DFT results

At the r2SCAN meta-GGA level, Sr2AsBr (R-3m) (+3.6% biaxial strain in the (0001) plane, other dimensions held) shows a low-frequency dielectric constant of 14.5.
At the r2SCAN meta-GGA level, Li3Y2ScS3Te3 (P31m) shows a low-frequency dielectric constant of 12.5.
According to DFT (PBEsol), AlInWO6 (P312) (-2% biaxial strain in the (10-10) plane) has a low-frequency dielectric constant of 25.6.
At the r2SCAN meta-GGA level, CsYHgF6 (P312) (+2% uniaxial strain along [0001]) shows a low-frequency dielectric constant of 6.9.